Calculated properties

Q: What does PBEsol+SOC + Landauer transport give for H at the Σ9 (114)[1-10] symmetric tilt grain boundary in bcc W (interstitial, 4.69 solute atoms per nm²) (remark: the same calculation in r2SCAN missed its lab check on pure metals' clean boundaries; the functionals differ widely on the added resistance; may not be converged)?
A: The specific resistance added to the clean boundary's is -0.11 fΩ m², the specific resistance is 1.49 fΩ m², the mean electron reflection probability is 54.6 % and the Landauer conductance per area is 0.3661 ×10¹⁵ S/m².